First-principles data

compound & case & theory & remark & isotropic ⁶⁹Ga hyperfine coupling a [MHz] & axial ⁶⁹Ga hyperfine coupling b (A∥ = a + 2b) [MHz] \\
\hline
gallium nitride & O_N–V_Ga, charge +1, spin 3/2, about Cs symmetry, nucleus: Ga with 4 N at 1.93 to 1.94 Å, 1.93 Å from the atom with the most spin, mean of 2 alike, the higher in isotropic coupling's size of 2 such & r2SCAN on HSE06 geometries & a state with opposed spins is lower; the ground state is unsure; the isotropic part lacks core polarization; in a test radical the isotropic part was over 25% off the all-electron value & -37.2 & -0.34 \\